DFT results

- Ba1 Ir2 Si6 Th1 (P4mm): DFT (r2SCAN) density 8.28 g/cm³, energy above competing phases 38 meV/atom, cohesive energy 5.74 eV/atom, states at Fermi level 0.35 per eV per atom
- ZrMo4Ge3 (I4/mcm): DFT (r2SCAN) density 8.98 g/cm³, energy above competing phases 238 meV/atom, cohesive energy 5.08 eV/atom, states at Fermi level 0.68 per eV per atom
- Mo1 S6 Sn1 Ta2 (P6322): DFT-PBEsol density 6.36 g/cm³, energy above competing phases -12 meV/atom
- Cr1 Si3 Ta4 (I4/mcm): DFT (r2SCAN) density 11.83 g/cm³, energy above competing phases -1 meV/atom, cohesive energy 6.75 eV/atom, states at Fermi level 0.27 per eV per atom
- monoclinic LiVO3: r2SCAN+rVV10 density 3.10 g/cm³, energy above competing phases 14 meV/atom, cohesive energy 5.57 eV/atom [experiment: density 3.0005 g/cm³ (monoclinic)]
- Nb1 Sc1 Sn1 (I4/mmm): DFT (r2SCAN) density 6.58 g/cm³, energy above competing phases 42 meV/atom, cohesive energy 5.05 eV/atom, states at Fermi level 1.02 per eV per atom
- GeN2S2O8F6 (C2/m): rev-vdW-DF2 density 2.55 g/cm³, energy above competing phases 4 meV/atom
- Au1 Na2 Sb1 (Cmcm): r2SCAN+rVV10 density 6.04 g/cm³, cohesive energy 2.73 eV/atom
- Al3 Ru1 (I4/mmm): DFT (r2SCAN) density 5.33 g/cm³, energy above competing phases 161 meV/atom, cohesive energy 4.71 eV/atom, states at Fermi level 0.38 per eV per atom
- Ag4 Cd1 P12 (P21/c): DFT (r2SCAN) density 4.60 g/cm³, energy above competing phases 8 meV/atom, cohesive energy 3.20 eV/atom
- Hg1 In2 Te4 (I-42m): r2SCAN+rVV10 density 6.38 g/cm³, cohesive energy 2.67 eV/atom [experiment: Hg1 In2 Te4 (defect chalcopyrite, I-4): density 6.3 g/cm³ (structure assignment uncertain)]
- Zn8Si18O41(BO3)2 (C2): DFT (r2SCAN) density 2.86 g/cm³, energy above competing phases 38 meV/atom, cohesive energy 5.90 eV/atom